Computed values

Crystal, Symmetry, Case, Theory, Remark, Net magnetic moment [μB per atom]
CrNiTe2, P-3m1, "(11-20) surface, 4.0 Å film", r2SCAN, doubtful, 0.50